First-principles data

amorphous InGaZnO$_4$, Ga atom (bonded to 4 O; 2.89 Å from the defect) at an O vacancy (charge +2; the missing O was bonded to 2 In, 1 Ga and 1 Zn; nearest metals In at 2.3 Å, In at 2.3 Å, Zn at 2.5 Å, Ga at 2.9 Å and Ga at 3.2 Å)
functional: LAK on r2SCAN geometries
remark: such values missed their lab check; a learned potential made the glass
⁷¹Ga quadrupole coupling constant (C_Q): 28.4 MHz